Calculated properties

Formula, Space group, System, Theory, Remark, Result
non-crystalline SiO2 with 4.1 surface OH groups per square nanometer, -, "reaction [C2H3O2]* + HfCp(NMe2)3 → NMe2* + [C2H3O2]Hf(C5H5)(NMe2)2 (HfCp(NMe2)3 = (cyclopentadienyl)tris(dimethylamido)hafnium) at a full inhibitor layer of acetic acid (bound by AcOH + OH* → C2H3O2* + H2O; 3.4 per nm²), less one molecule per cell,, 1.45 nm² of surface per supercell", ωB97M-V//r²SCAN+rVV10, not checked against measurements; one patch of a glass that a learned potential made; the separated products may be too high; the slab has a lower form, reaction energy from the separated reactants to the separated products -0.43 eV
rutile TiO2, -, "(101) film at -3% biaxial strain, space group P21/c", r²SCAN+rVV10, not checked against measurements, O character of the VBM 0.99; normalized projection of the CBM onto Ti atoms 0.96
OsSi, Pm-3m, point defect V_Os, DFT (r2SCAN), this method missed its lab check on diffusion in compounds; uses lower magnetic states in which it wasn't relaxed, "E_f,eff (300 °C, stoichiometric composition) 0.89 eV"
monoclinic HfO2, P21/c, "point defect Be_Hf, total magnetic moment 1 μB for q = -1 and 0 μB for q = -2", DFT (r2SCAN), it has rearranged away from the named sites; one charge is never the lowest (negative U); such energies were too low in their lab check, "photon energy of vertical emission on electron capture at charge -1, if radiative 3.08 eV"
gas-phase reaction V(NtBu)(OtBu)3 → V(NtBu)(OtBu)2 + OtBu, -, -, a collision-limit estimate on ωB97M-V//PBE0-D3(BJ), not checked against measurements, log10 of the upper limit to the high-pressure-limit rate constant (s⁻¹) at 200 °C -15.6; log10 of the upper limit to the high-pressure-limit rate constant (s⁻¹) at 300 °C -9.1; log10 of the upper limit to the high-pressure-limit rate constant (s⁻¹) at 400 °C -4.6
monoclinic P21/c HfO2 co-doped with Al (6.25%) and Ta (6.25%) on the cation sublattice, -, "coherent with the (001) plane of the polar phase at +2% biaxial strain, in its own most stable orientation, one SQS supercell (Hf28Al2Ta2O64)", r²SCAN+rVV10, -, ⟨Z*⟩ of Al 3.47 e; ⟨Z*⟩ of Hf 5.12 e; ⟨Z*⟩ of Ta 6.20 e; ⟨Z*⟩ of O -2.54 e
amorphous Si3N4 with 4.3 NH2 and 4.3 NH per nm², -, "reaction Mo(CO)6 → Mo(CO)5* + CO at a full inhibitor layer of HCOOH (bound by HCOOH + NH2* → CHO2* + NH3; 4.3 per nm²), 1.16 nm² cell, gas at 10 Pa", transition-state theory on r²SCAN+rVV10, not checked against measurements; an unconfirmed saddle; its edge-sharing tetrahedra may be unusually reactive; one patch of a glass that a learned potential made; the separated products may be too high; the slab has a lower form; with estimated vibrations, "log10 of the net turnover frequency in s⁻¹ at 150 °C, neglecting competing reactions -10.3; log10 of the net turnover frequency in s⁻¹ at 250 °C, neglecting competing reactions -8.4; log10 of the net turnover frequency in s⁻¹ at 350 °C, neglecting competing reactions -7.0"
subsurface F_i beneath Al/Co-terminated CoAl(110), -, "areal fluorine concentration 1.5 nm⁻², lowest-energy configuration with the atom in the first 2.15 Å below the surface", RPBE on rescaled rev-vdW-DF2 geometries, the same calculation in rev-vdW-DF2 missed its lab check on pure metals, F absorption energy relative to gas-phase HF − ½ H2 (negative = exothermic) 3.50 eV; energy referenced to fluorine adsorbed on the surface 4.14 eV
Ca2Pd2Ag, Immm, "structure optimized with r2SCAN, axes chosen so that c > b > a", DFT (r2SCAN), -, ballistic conductance per unit area across the (001) plane 0.347 ×10¹⁵ S/m²; ballistic conductance per unit area across the (100) plane 0.439 ×10¹⁵ S/m²; ballistic conductance per unit area across the (010) plane 0.463 ×10¹⁵ S/m²; ballistic conductance per unit area across the (110) plane 0.459 ×10¹⁵ S/m²; ballistic conductance per unit area across the (101) plane 0.449 ×10¹⁵ S/m²; ballistic conductance per unit area across the (011) plane 0.439 ×10¹⁵ S/m²
amorphous Ga2O3, -, "Ga atom (neighbours O at 1.86, 1.88, 2.05 and 2.15 Å; H at 1.64 Å; nearest metal Ga at 3.07 Å; 1.64 Å from the defect) at an O vacancy holding one H (charge +1; as H on metal; the missing O was bonded to 3 Ga; nearest metals Ga at 1.8 Å, Ga at 1.8 Å, Ga at 2.6 Å, Ga at 3.1 Å and Ga at 3.4 Å)", r²SCAN ΔSCF, "not checked against measurements; a learned potential made the glass; without the cell's charged background, about 0.2 eV higher per unit of positive charge", core-electron binding energy shift ΔCEBE of Ga 2p from the Ga mean in the defect-free film 0.62 eV
clean Ru(0001), -, "ordered monolayer of the phosphonic acid C2H7O3P (R-PO(OH)2 → RPO3H* + ½ H2, R = ethyl), coverage 3.17 molecules nm⁻², 1 per surface cell", optB88-vdW on rev-vdW-DF2 geometries, not checked against measurements; noisy by about 0.05 eV, Φ_bare 5.32 eV
isolated neutral Co–Cu diatomic system, -, energetically most favorable electronic state identified, scalar-relativistic r²SCAN, -, excitation energy from the lowest to the next electron configuration found at 0.25 Å 0.16 eV; excitation energy from the lowest to the next electron configuration found at 0.3 Å 0.83 eV; excitation energy from the lowest to the next electron configuration found at 0.4 Å 0.12 eV; excitation energy from the lowest to the next electron configuration found at 0.45 Å 0.27 eV; excitation energy from the lowest to the next electron configuration found at 0.5 Å 0.09 eV; excitation energy from the lowest to the next electron configuration found at 0.6 Å 0.32 eV
HfZrO4, Pc, "Ti on Hf's site, polar orthorhombic phase, Hf and Zr in alternate (001) planes, charge -2, spin 1, about C1 symmetry, nucleus: O with 2 Zr at 2.11 to 2.18 Å, 1 Hf at 2.18 Å and 1 Ti at 2.19 Å, 2.19 Å from the atom with the most spin", hybrid DFT (HSE06), -, l = 1 component of the spin population in the atom's PAW sphere 0.001 electrons
the gas-phase dissociative ionization e⁻ + Sc(SH)3 → Sc(SH)2⁺ + SH + 2 e⁻, -, -, r²SCAN-D4//ωB97X-D3(BJ), not checked against measurements, thermochemical threshold Eth(0 K) 10.53 eV
"aqueous conversion of [Ga(HS)(H2O)5]²⁺ (octahedral, singlet) to [Ga(HS)(H2O)4]²⁺ (trigonal bipyramidal, singlet)", -, "balanced by liquid water; ligand, in any protonation state: sulfide", LC-ωPBE-D3(BJ)/SMD//B3LYP-D4 with no outer waters, not checked against measurements, "standard Gibbs energy change (ΔG°, 25 °C) 15.2 kJ/mol"
gaseous TiEtCl, -, name: chloro(ethyl)titanium, ωB97M-V//ωB97X-D3(BJ), "not a one-electron transition, so may not be a spectrum's first strong band", Ti 3d contribution to the orbital from which the electron is removed in vertical ionisation 93 %; hole-orbital weight outside the occupied free-atom shells (vertical ionization) 6 %; r_rms of the orbital vacated on vertical ionisation 1.0 Å
wurtzite GaN, P63mc, "Ba on Ga's site, charge -1, no free-carrier scattering, averaged over directions", PBEsol (partly with r²SCAN force constants) + T-matrix and Boltzmann transport, "the same calculation in r2SCAN missed its lab check on dopants that give free carriers; the defect's scattering is probably a little low; from a small supercell, whose images affect the defect strongly", "kL (300 K, defect conc. 1e17 cm⁻³) 223 W/m·K; 300 K lattice thermal conductivity at a defect density of 1E18 cm-3 210 W/m·K; lattice heat conductivity for 1 × 10¹⁹ defects per cubic centimeter at 300 K 165 W/m·K; phononic thermal conductivity at 300 K with 1 × 10²⁰ defects per cubic centimeter 77.5 W/m·K"
dissociation of adsorbed SiClF into SiF* and Cl* on Si-terminated TaSi2(10-12), -, -, r²SCAN+rVV10//rev-vdW-DF2, the same calculation in rev-vdW-DF2 missed its lab check; the saddle is mainly another motion than the bond's breaking, "intrinsic activation energy of the surface step, from the adsorbed reactant 0.27 eV"
bixbyite In2O3, -, "point defect C_O, charge state +4, off-site C (interstitial–vacancy-like), free-carrier scattering neglected, defect concentration 1×10²⁰ cm⁻³", r²SCAN + T-matrix and Boltzmann transport, "this method missed its lab check on dopants that give free carriers; the change in the bonds probably reaches beyond the atoms calculated; rough, as an atom is too loosely held to be harmonic", mean phonon-defect scattering rate τ⁻¹ at 0.5 THz from the mass perturbation VM alone 1.9e-05 ns⁻¹; mean phonon-defect scattering rate τ⁻¹ at 1 THz from the mass perturbation VM alone 0.00028 ns⁻¹; mean phonon-defect scattering rate τ⁻¹ at 1.5 THz from the mass perturbation VM alone 0.0014 ns⁻¹; mean phonon-defect scattering rate τ⁻¹ at 2 THz from the mass perturbation VM alone 0.0041 ns⁻¹; mean phonon-defect scattering rate τ⁻¹ at 3 THz from the mass perturbation VM alone 0.015 ns⁻¹; mean phonon-defect scattering rate τ⁻¹ at 4 THz from the mass perturbation VM alone 0.018 ns⁻¹
Pt(MeCp)Me3 adsorbed on bare amorphous InGaZnO4, -, "molecular adsorption, coverage 0.86 nm⁻²", r²SCAN+rVV10, "one small patch, and a learned potential made the glass", minimum C-Zn distance between adsorbate C and surface Zn 2.25 Å; largest change in Pt-C bond length on adsorption 0.057 Å; largest adsorption-induced change in C-C bond length 0.026 Å
amorphous Ga-Zn oxide (Ga:Zn = 5:1), -, "Ga atom (bonded to 4 O at 1.79 to 1.92 Å), defect-free, quenched sample 2", r²SCAN with semicore states, such values missed their lab check; a learned potential made the glass, gallium-71 quadrupolar coupling C_Q 25.3 MHz
Ge4Se3S, P-1, "C on Ge's site, an ordered alloy, on the 2i site with 3 Se neighbours at a mean 2.55 Å", DD-RSH-CAM, -, "r_min(C–Se), charge state q = +2 1.85 Å; Δr(C) from the lattice site, q = +2 1.25 Å; r_min(C–Se), charge state q = +1 1.90 Å; Δr(C) from the lattice site, q = +1 1.05 Å; r_min(C–Se), charge state q = 0 2.01 Å; Δr(C) from the lattice site, q = 0 0.64 Å"
LaHg3, P63/mmc, r²SCAN geometry, hybrid DFT (HSE06), -, ballistic conductance per unit area across the (0001) plane 0.467 ×10¹⁵ S/m²; ballistic conductance per unit area across the (10-10) plane 0.450 ×10¹⁵ S/m²; ballistic conductance per unit area across the (11-20) plane 0.459 ×10¹⁵ S/m²; ballistic conductance per unit area across the (10-11) plane 0.461 ×10¹⁵ S/m²
tetragonal (P42/nmc) Hf0.5Zr0.5O2 with Ca on 3.12% of the cation sites and compensating vacancies on 1.56% of the O sites, -, "clamped to the polar phase's (111) plane at -2% biaxial strain, in its own lowest orientation, one quasi-random Zr16Hf15CaO63 cell", r²SCAN+rVV10, "the tetragonal cell is distorted, and is tetragonal only on average", Ca effective coordination number 6.5; average bond distance of Ca to its bonded neighbors 2.314 Å; Hf effective coordination number 6.6; average bond distance of Hf to its bonded neighbors 2.123 Å; Zr effective coordination number 6.7; average bond distance of Zr to its bonded neighbors 2.147 Å